1. YIn2O2 [R-3m]: r2SCAN meta-GGA magnetic moment per atom 0.00 μB/atom
2. Cs2WO4 [Pnma]: r2SCAN meta-GGA magnetic moment per atom 0.00 μB/atom
3. Pt2CuB [Pnma]: r2SCAN meta-GGA magnetic moment per atom 0.00 μB/atom
4. La6NbO12 [R-3]: r2SCAN meta-GGA magnetic moment per atom 0.05 μB/atom
5. CsNi14Al8P2 [P4/mmm]: r2SCAN meta-GGA magnetic moment per atom 0.00 μB/atom
6. ordered Cs0.5Rb0.5In0.5Al0.5Se2 [P4/nbm]: r²SCAN+rVV10 magnetic moment per atom 0.00 μB/atom
7. Ga5Al3SiO14 [R3]: r2SCAN meta-GGA magnetic moment per atom 0.00 μB/atom
8. Tl2Ba2O3 [R-3m]: r²SCAN+rVV10 magnetic moment per atom 0.00 μB/atom
9. AuGaSe2 [I-42d]: r²SCAN+rVV10 magnetic moment per atom 0.00 μB/atom
10. BiCd2Br2 [P21/c]: r²SCAN+D4 magnetic moment per atom 0.00 μB/atom
11. ScGa3O6 [Cm]: r2SCAN meta-GGA magnetic moment per atom 0.00 μB/atom
12. LaO [P-3m1]: r²SCAN+rVV10 (remark: the magnetic order is undecided) magnetic moment per atom 0.07 μB/atom